- α-cristobalite SiO2(101) with 4.9 F per nm², one impact of a neutral 50 eV Ar atom, incident along the normal, on a line that passes 0.67 Å from F 0.9 Å above the top and 1.21 Å from Si 0.6 Å below the top, slab at 0 K, depths below the host's highest atom, negative above it: r2SCAN molecular dynamics (remark: one trajectory, not a mean) kinetic energy of the slab (at 211.2 fs) 17.66 eV, kinetic energy of the slab (at 335.4 fs) 11.33 eV
- monoclinic HfO₂(-111) after fluorination to a coverage of 18.3 F/nm², one impact of a neutral 25 eV Ar atom, normal incidence, trajectory passing 1.88 Å from a F atom 1.8 Å above the top and 1.18 Å from a F atom 1.2 Å above the top, slab at 0 K, depth measured down from the host's highest atom, negative above it: r2SCAN molecular dynamics (remark: the total energy wasn't well conserved; one trajectory, not a mean) kinetic energy of the slab (at 1.2 fs) 0.00 eV, kinetic energy of the slab (at 7.1 fs) 0.00 eV, kinetic energy of the slab (at 13.1 fs) 0.02 eV, kinetic energy of the slab (at 19.3 fs) 0.71 eV, kinetic energy of the slab (at 22.1 fs) 2.09 eV, kinetic energy of the slab (at 27 fs) 6.31 eV
- Si(100)-(2×1), with one Cl on each dimer atom, one impact of a neutral 50 eV Ar atom, incident at 30° from the normal, on a line that passes 1.19 Å from Cl 1.9 Å above the top and 1.03 Å from Si 1.2 Å below the top, slab at 0 K, depths below the host's highest atom, negative above it: r2SCAN molecular dynamics (remark: one trajectory, not a mean) kinetic energy of the slab (at 23.1 fs) 8.46 eV, kinetic energy of the slab (at 28.3 fs) 11.67 eV, kinetic energy of the slab (at 60.5 fs) 29.03 eV, kinetic energy of the slab (at 132.5 fs) 15.01 eV, kinetic energy of the slab (at 211.2 fs) 15.35 eV, kinetic energy of the slab (at 298 fs) 15.48 eV
- clean (110) surface of molybdenum, one impact of a neutral 50 eV Ar atom, incident angle 55° (0° = normal), undeflected path 1.28 Å from one Mo and 1.59 Å from a second, both in the top layer, sample at 0 K, depths referenced to the topmost host atom, negative outward: r2SCAN molecular dynamics (remark: one trajectory, not a mean) kinetic energy of the slab (at 104.7 fs) 1.93 eV, kinetic energy of the slab (at 146.3 fs) 3.01 eV